First-principles data

## cubic ScZrSi4 in F-43m
DFT-r2SCAN results
volume: 15 Å³/atom

## Ti6AgIn in Pm-3
DFT-HSE06 results
volume: 17 Å³/atom